Calculated properties

Calculations on rocksaline MgMoN$_2$ with r²SCAN (remark: or more) yield a largest principal value of the conduction-band effective mass tensor of 50 m_0.
With r²SCAN+rVV10, we obtain for NaScTiO$_4$ (Pmc2$_1$) (remark: or more) a largest principal value of the conduction-band effective mass tensor of 50 m_0.